Calculated properties

Calculations on an O atom (bonded to 1 In and 2 Ga at 1.85 to 2.10 Å) in a-InGaZnO4 cooled at a rate of 3 × 10¹² K/s (defect-free, melt-quenched sample 2) with HSE06 on r2SCAN geometries (remark: such values missed their lab check; a learned potential made the glass) yield a ¹⁷O quadrupole coupling constant (C_Q) of 6.25 MHz.
With r2SCAN meta-GGA, we obtain for Ca-Ge co-doped wurtzite GaN with 8.33% Ca and 8.33% Ge on the cation sites (zero pressure, one Ga40Ca4Ge4N48 SQS) (remark: not checked against measurements) a unit-cell parameter a of 3.226 Å and a unit-cell edge c of 5.243 Å.
Calculations on the etch step (*O)SiF3 + HF(g) + NH3(g) → *OH + NH3(g) + SiF4(g) (HF breaking the last Si-O back bond, with NH3 as the proton's relay; once the site has reacted with 2 HF) on α-cristobalite SiO2(101) with a surface F concentration of 4.9 × 10¹⁴ atoms/cm² (simulation box with 1.63 nm² in-plane area) with HSE06-D3(BJ)//r2SCAN+rVV10 (remark: the saddle covers only a later part of the step) yield a computed thin-slab band gap including surface states at the transition state of 7.57 eV.
Calculations on a neutral N atom on P's site in clean InP(001)-2×4 with mixed dimers (2.77 nm² cell) with HSE06-D3(BJ)//r2SCAN+rVV10 (remark: r2SCAN+rVV10 missed its lab check; includes a rearrangement of the surface) yield a segregation energy from the seventh atomic layer to the top atomic layer (negative if favourable) of 0.24 eV.